Computed values

| compound | space group | method | result |
|---|---|---|---|
| BiSeI | P3m1, no. 156 | r²SCAN with spin-orbit coupling | Rashba parameter at the conduction band minimum (r2SCAN) 3.58 eV Å; fraction of the CBM spin texture along a single axis (r2SCAN) 50 %; overall weight of one spin axis in the CB-edge spin texture with the r2SCAN meta-GGA 50 %; valley splitting at the valence band maximum (r2SCAN) 0.000 meV |
| IrPSe | Pca21 | r²SCAN with spin-orbit coupling | Rashba parameter at the conduction band minimum (r2SCAN) 0.18 eV Å; fraction of the CBM spin texture along a single axis (r2SCAN) 55 %; overall weight of one spin axis in the CB-edge spin texture with the r2SCAN meta-GGA 55 %; valley splitting at the valence band maximum (r2SCAN) 0.000 meV |
| LiAlTe₂ | I4̄2d, no. 122 | r²SCAN with spin-orbit coupling | Rashba parameter at the conduction band minimum (r2SCAN) 0.00 eV Å; valley splitting at the valence band maximum (r2SCAN) 0.000 meV |
| TlAgCd₂Se₄ | I4̄2m, no. 121 | r²SCAN with spin-orbit coupling | Rashba parameter at the conduction band minimum (r2SCAN) 0.27 eV Å; fraction of the CBM spin texture along a single axis (r2SCAN) 50 %; overall weight of one spin axis in the CB-edge spin texture with the r2SCAN meta-GGA 50 %; valley splitting at the valence band maximum (r2SCAN) 0.000 meV |
| HgAu₂S₂ | P2₁2₁2₁, no. 19 | r²SCAN with spin-orbit coupling | Rashba parameter at the conduction band minimum (r2SCAN) 0.30 eV Å; fraction of the CBM spin texture along a single axis (r2SCAN) 52 %; overall weight of one spin axis in the CB-edge spin texture with the r2SCAN meta-GGA 52 %; valley splitting at the valence band maximum (r2SCAN) 0.000 meV |
| BiTeBr | P3m1, no. 156 | r²SCAN with spin-orbit coupling | Rashba parameter at the conduction band minimum (r2SCAN) 2.21 eV Å; fraction of the CBM spin texture along a single axis (r2SCAN) 50 %; overall weight of one spin axis in the CB-edge spin texture with the r2SCAN meta-GGA 50 %; valley splitting at the valence band maximum (r2SCAN) 0.000 meV |
| TeOBr2Cl2 | P1 | r²SCAN with spin-orbit coupling | Rashba parameter at the conduction band minimum (r2SCAN) 0.48 eV Å; fraction of the CBM spin texture along a single axis (r2SCAN) 90 %; overall weight of one spin axis in the CB-edge spin texture with the r2SCAN meta-GGA 90 %; valley splitting at the valence band maximum (r2SCAN) 0.000 meV |
| Lu₂HfO₄S | Cmc2₁, no. 36 | r²SCAN with spin-orbit coupling | Rashba parameter at the conduction band minimum (r2SCAN) 0.06 eV Å; fraction of the CBM spin texture along a single axis (r2SCAN) 70 %; overall weight of one spin axis in the CB-edge spin texture with the r2SCAN meta-GGA 69 %; valley splitting at the valence band maximum (r2SCAN) 0.000 meV |
| Ca₂CdAs₂ | Cmc2₁, no. 36 | r²SCAN with spin-orbit coupling | Rashba parameter at the conduction band minimum (r2SCAN) 0.02 eV Å; valley splitting at the valence band maximum (r2SCAN) 0.000 meV |